Simulation summary

| Crystal | Symmetry | Functional | Density of electronic states g(E) within roughly 0.2 eV on either side of the Fermi level [states/eV per atom] |
|---|---|---|---|
| BaMg2PtAu | #107 | r2SCAN+SOC | 0.395 |